In-Ga-Zn oxide (amorphous, 2:1:2 metal atomic ratio), O atom (neighbours Ga at 1.85 Å (which has 3 O), Zn at 2.11 Å (5 O), Zn at 2.15 Å (5 O), In at 2.30 Å (5 O); 2.78 Å from the defect) at an O vacancy (charge +1; the missing O was bonded to 2 In, 1 Ga and 1 Zn; nearest metals Ga at 1.8 Å, Zn at 1.9 Å, In at 2.7 Å, In at 2.8 Å and Zn at 3.3 Å) by LAK on r2SCAN geometries (remark: a learned potential made the glass; this form is never the stable one in HSE06) -> local s spin magnetization inside the PAW sphere 0.004 electrons, np↑ − np↓ within the atomic PAW sphere 0.050 electrons
a-InGaO (In:Ga = 2:1), In atom (neighbours O at 2.10, 2.11, 2.11, 2.14 and 2.21 Å; nearest metal Ga at 3.06 Å; 2.36 Å from the defect) at an O vacancy (charge +1; the missing O was bonded to 4 In; nearest metals In at 2.1 Å, In at 2.2 Å, In at 2.4 Å, In at 2.5 Å and Ga at 3.4 Å) by LAK on r2SCAN geometries (remark: a learned potential made the glass; it may ionize in a larger cell; this form is never the stable one in HSE06) -> local s spin magnetization inside the PAW sphere 0.012 electrons, np↑ − np↓ within the atomic PAW sphere 0.003 electrons, atomic d spin population ρd within the PAW radius 0.004 electrons
InGaZnO₄ in the amorphous state, O atom (neighbours Ga at 1.85 Å (which has 4 O), In at 2.21 Å (5 O), In at 2.28 Å (5 O), Zn at 2.40 Å (5 O); 3.46 Å from the defect) at an O vacancy holding two H (charge +1; as one H on metal and a hydroxyl; the missing O was bonded to 1 In and 2 Ga; nearest metals Ga at 2.0 Å, Ga at 2.2 Å, In at 2.3 Å, Zn at 2.9 Å and Zn at 3.0 Å) by HSE06 on r2SCAN geometries (remark: a learned potential made the glass; it may ionize in a larger cell; this form is never the stable one in HSE06) -> local s spin magnetization inside the PAW sphere 0.009 electrons, np↑ − np↓ within the atomic PAW sphere 0.028 electrons
In-Ga-Zn oxide (amorphous, 5:1:6 metal atomic ratio), Zn atom (neighbours O at 1.96, 1.99, 2.08 and 2.17 Å; H at 1.68 Å; nearest metal In at 2.96 Å; 1.68 Å from the defect) at interstitial H (charge 0; as H on metal; nearest metals Zn at 1.7 Å, Zn at 2.0 Å, Zn at 2.5 Å, In at 2.6 Å and Zn at 3.0 Å) by HSE06 on r2SCAN geometries (remark: a learned potential made the glass; the structure isn't a minimum in HSE06; this form is never the stable one in HSE06) -> local s spin magnetization inside the PAW sphere -0.010 electrons, np↑ − np↓ within the atomic PAW sphere 0.000 electrons, atomic d spin population ρd within the PAW radius 0.071 electrons
amorphous In-Zn oxide (In:Zn = 1:3), O atom (neighbours Zn at 1.94 Å (which has 4 O), Zn at 1.96 Å (3 O), In at 2.20 Å (5 O), Zn at 2.21 Å (5 O); 2.81 Å from the defect) at an O vacancy (charge +1; the missing O was bonded to 1 In and 3 Zn; nearest metals Zn at 1.9 Å, Zn at 2.0 Å, Zn at 2.1 Å, In at 2.2 Å and Zn at 3.1 Å) by r²SCAN (remark: a learned potential made the glass; it may ionize in a larger cell; this form is never the stable one in HSE06) -> local s spin magnetization inside the PAW sphere 0.005 electrons, np↑ − np↓ within the atomic PAW sphere 0.053 electrons
a-GaZnO (Ga:Zn = 5:1), Ga atom (neighbours O at 1.86, 1.87, 1.91 and 1.91 Å; nearest metal Ga at 2.84 Å; 1.83 Å from the defect) at an O vacancy (charge +1; the missing O was bonded to 3 Ga; nearest metals Ga at 1.7 Å, Ga at 1.8 Å, Ga at 2.3 Å, Ga at 3.4 Å and Ga at 3.4 Å) by HSE06 on r2SCAN geometries (remark: a learned potential made the glass; this form is never the stable one in HSE06) -> local s spin magnetization inside the PAW sphere 0.018 electrons, np↑ − np↓ within the atomic PAW sphere 0.032 electrons, atomic d spin population ρd within the PAW radius 0.017 electrons
amorphous In-Ga-Zn oxide (In:Ga:Zn = 1:4:1), O atom (neighbours Ga at 1.82 Å (which has 3 O), Zn at 1.94 Å (4 O), In at 2.14 Å (6 O); 2.84 Å from the defect) at an O vacancy (charge +1; the missing O was bonded to 3 Ga; nearest metals Ga at 1.7 Å, Ga at 2.0 Å, Ga at 2.1 Å, Ga at 2.8 Å and Ga at 3.4 Å) by HSE06 on r2SCAN geometries (remark: a learned potential made the glass; this form is never the stable one in HSE06) -> local s spin magnetization inside the PAW sphere 0.006 electrons, np↑ − np↓ within the atomic PAW sphere 0.047 electrons
In-Ga-Zn oxide (amorphous, 2:1:1 metal atomic ratio), H atom (neighbours Zn at 1.69 Å (which has 4 O), In at 2.07 Å (5 O); nearest O at 2.32 and 2.45 Å) at interstitial H (charge 0; as H on metal; nearest metals Zn at 1.7 Å, In at 2.1 Å, Zn at 2.6 Å, In at 2.8 Å and In at 3.0 Å) by LAK on r2SCAN geometries (remark: a learned potential made the glass; the structure isn't a minimum in HSE06; this form is never the stable one in HSE06) -> local s spin magnetization inside the PAW sphere 0.141 electrons